Calculated properties

CoMnLaC2 (#119) by DFT (r2SCAN) → absorptive part of the interband relative permittivity at 3 eV 11, absorptive part of the interband relative permittivity at 5 eV 9.4
CuPd5Fe4 (#123) by DFT (r2SCAN) → absorptive part of the interband relative permittivity at 0.5 eV 37, absorptive part of the interband relative permittivity at 0.75 eV 24, absorptive part of the interband relative permittivity at 1 eV 22, absorptive part of the interband relative permittivity at 1.25 eV 26, absorptive part of the interband relative permittivity at 1.5 eV 26, absorptive part of the interband relative permittivity at 2 eV 22